DFT results

| Crystal | Space group | Functional | Result |
|---|---|---|---|
| cubic HfMnCoRh | F4̄3m, no. 216 | LDA | magnetic moment per atom 1.21 μB per atom |
| monoclinic CaPb₂SnTe₃S | Pm, no. 6 | PBEsol | calculated band-gap energy 0.51 eV |